formula  symmetry  method  result
Mg3Sn13 intermetallic  Im-3m  PBE  net magnetic moment μ 0.00 μB per atom
SiH3F (fluorosilane)  Cmc21  optB86b-vdW  net magnetic moment μ 0.00 μB per atom
alpha-ZrNI  Pmmn  rev-vdW-DF2  atomic volume 24.3 Å³ per atom
B2Se2S  Cmcm  HSE06  calculated smallest direct band-gap energy Eg,dir 1.24 eV